LAK on r2SCAN geometries run on amorphous indium gallium zinc oxide with an atomic ratio of In:Ga:Zn = 1:3:2, O atom (bonded to 1 In, 1 Ga and 2 Zn; 3.70 Å from the defect) at interstitial H (charge -1; as a hydroxyl; nearest metals Zn at 2.5 Å, In at 2.7 Å, Ga at 2.8 Å, In at 2.8 Å and In at 3.0 Å) (remark: such values missed their lab check; a learned potential made the glass; metals trap two of the electrons, and in HSE06 such forms are almost never as stable as charge +1; includes a lasting rearrangement of the glass) finished: ¹⁷O quadrupolar coupling constant C_Q = -3.28 MHz
harmonic transition-state theory on RPBE//rev-vdW-DF2 run on the reaction Ta(NH)F3* → Ta(HF)NF2* on N-terminated ε-TaN(10-11) (remark: a lower path, on which other bonds change too, may exist; the barrier may be too low, as DFT didn't follow the whole path; a much lower path may exist) finished: log10 kf(200 °C) in s⁻¹ = -11.1, log10 kf(300 °C) in s⁻¹ = -6.8, log10 kf(400 °C) in s⁻¹ = -3.7, log10 kb(300 °C) in s⁻¹, backward reaction = 7.7
DFT-r2SCAN run on amorphous indium gallium zinc oxide with an atomic ratio of In:Ga:Zn = 1:1:2, O vacancy (charge +1; the missing O was bonded to 3 In and 1 Zn; nearest metals Zn at 1.9 Å, In at 2.1 Å, In at 2.4 Å, In at 2.7 Å and Zn at 3.6 Å) (remark: not checked against measurements; a learned potential made the glass; it may ionize in a larger cell; this form is never the stable one in HSE06) finished: standard deviation of the full EPR spectrum due to In, Ga and H hyperfine splittings = 364.0 mT, standard deviation σ of the entire In, Ga and H hyperfine pattern in ESR after removing the nucleus with the largest contribution = 36.1 mT, spin participation ratio (as a fraction of a cell of about 160 atoms) = 0.063
DFT-HSE06 run on wurtzite Al0.75Sc0.25N with substitutional Hf (8.33% of cations) and substitutional C (8.33% of anions), stress-free, one quasi-random Al32Sc12Hf4C4N44 cell (remark: the same calculation in r2SCAN+rVV10 missed its lab check) finished: ion-clamped dielectric constant perpendicular to c = 5.04, high-frequency dielectric constant parallel to the c axis = 5.44
r2SCAN+rVV10 run on pyrrole adsorbed on bare W(110), coverage 0.88 per nm², intact finished: deformation energy of the surface = 0.32 eV, adsorbate strain energy (distortion/interaction analysis) = 3.11 eV, interaction term of the adsorption energy, with adsorbate and surface in their deformed geometries = -6.17 eV, adsorption energy contribution from nonlocal vdW correlation = -0.59 eV
PBEsol ΔSCF on r2SCAN+rVV10 geometries run on pristine β-Si3N4(0001), surface N atom (bonded to 3 Si; 1.7 Å below the surface's top heavy atom; N-Si 1.70 to 1.75 Å; one of 9 alike) (remark: its lab check passed, but had no case like this; the surface is metastable, as it has a lower form) finished: N 1s binding energy (referenced to the vacuum level, calibrated to one measured line) = 403.13 eV
LDA on r2SCAN geometries run on ZnTe (space group F-43m), slip by 1/2[1-10] on (111), in the shuffle set, under 3% compressive strain along the plane's normal, counting the work against that constant stress (remark: not checked against measurements) finished: unstable stacking energy, atoms relaxed laterally as well as along the fault normal = 629 mJ/m²
PW6B95-D3(BJ)//ωB97X-D3(BJ) run on gas-phase reaction Hf(MeCp)2(CH3)2 + SiH3OH → Hf(OSiH3)(MeCp)(CH3)2 + MeCpH, second reactant: a molecular model of a lone silanol, in its smallest model; surface modeled: silica; MeCpH: 1-methylcyclopentadiene (remark: not checked against measurements) finished: enthalpy change from reactants to products at 298 K = 1.4 kJ/mol
DFT-r2SCAN run on low-density amorphous InGaZnO4 (5.53 g/cm³), Zn atom (bonded to 4 O; 3.13 Å from the defect) at an O vacancy (charge +2; the missing O was bonded to 2 In and 2 Zn; nearest metals In at 2.0 Å, Zn at 2.5 Å, In at 2.6 Å, Zn at 3.1 Å and Zn at 3.3 Å) (remark: not checked against measurements; a learned potential made the glass; includes a lasting rearrangement of the glass; without the cell's charged background, about 0.2 eV higher per unit of positive charge; with the core hole its sign may differ) finished: initial-state Zn 1s core-level shift (CLS) from the mean Zn binding energy in the defect-free film = 0.33 eV, initial-state Zn 1s core-level binding energy shift relative to the same atom in the defect-free structure = 0.10 eV
ωB97X-D3(BJ) run on gaseous GeH3(NHMe)⁺, doublet, cation of: (methylamino)germane finished: zero-point vibrational energy = 2.082 eV
ωB97M-V//ωB97X-D3(BJ) run on gas-phase dissociative electron attachment e⁻ + TiCpF3 → TiF3⁻ + Cp (remark: not checked against measurements) finished: thermodynamic threshold energy at 0 K = 1.92 eV
DFT-HSE06 run on H_i point defect near the interface of a-Al2O3 on a-InGaZn4O7, 2.2 Å into the amorphous InGaZn4O7 from interface 1, bonded to 1 O at charge +1, bonded to 2 Ga at charge -1 (remark: one site in one model) finished: net spin magnetic moment in charge state 0 = 1 Bohr magnetons, H–Ga bond length, the shortest bond of the H atom, in charge state 0 = 1.909 angstrom, IAO atomic charge of H for the defect in charge state 0 = 0.02 e, max. Hirshfeld spin per atom (H, q = 0) = 0.37 Bohr magnetons
ωB97X-D3(BJ) run on transition state for the gas-phase ligand-exchange reaction TiI4 + TiCl4 → TiClI3 + TiCl3I, singlet path, step 2 of 2 finished: Ti-I bond length (bond that breaks during the reaction) = 3.22 angstrom, titanium-iodine bond order from Mayer analysis for the bond that the reaction breaks = 0.23, Ti-Cl bond length (bond that breaks during the reaction) = 3.18 angstrom, titanium-chlorine bond order from Mayer analysis for the bond that the reaction breaks = 0.12, Ti–Cl separation for the bond created by the reaction = 2.20 angstrom, titanium-chlorine bond order from Mayer analysis for the bond that the reaction forms = 1.05
DFT-PBEsol run on polar orthorhombic HfO2 (space group Pca2_1) with 6.25% of the cations replaced by La and 6.25% by Ta, (001) film at +2% biaxial strain, one quasi-random Hf28La2Ta2O64 cell, single domain, axis 1 the long one and 3 along the polarization as counted from fluorite (remark: not checked against measurements) finished: piezoelectric strain coefficient d33,f of a clamped thin film, normal to the film plane = -6.92 pm/V
TASK run on a Si vacancy with added H near the interface of SiO2 on the polar faces of 4H-SiC, 3.2 Å into the 4H-SiC from interface 1, the Si face, (0001), of 4H-SiC against SiO2 (remark: one site in one model; the passivant doesn't stay bonded at the defect; the defect moves or rebonds away from this site; the same calculation in HSE06 missed its lab check) finished: Fermi level above the 4H-SiC VBM at which charge states +3 and +1 have equal formation energy = 0.03 eV
RPA+rSE@PBEsol//r2SCAN+rVV10 run on HF adsorbed on H-terminated Si(100)-(2×1) with one H per dimer atom, coverage 0.85 per nm², intact (remark: not checked against measurements) finished: adsorption energy E_ads (negative = exothermic) = -0.21 eV